Simulation summary

According to r2SCAN, an O atom (bonded to 1 In, 1 Ga and 1 Zn; 3.94 Å from the defect) at interstitial H (charge -1; as H on metal; nearest metals Ga at 1.6 Å, In at 2.5 Å, In at 2.5 Å, Zn at 2.6 Å and Ga at 2.6 Å) in InGaZnO4 (amorphous, low density, 5.53 g/cm³) (remark: not checked against measurements; a learned potential made the glass; usually not the lowest form at this charge; without the cell's charged background, about 0.2 eV higher per unit of positive charge; with the core hole its sign may differ) has an initial-state contribution to the O 1s binding energy shift from the average over O atoms in the defect-free film of -0.14 eV and a defect-induced initial-state shift in the O 1s binding energy of the same atom of 0.04 eV.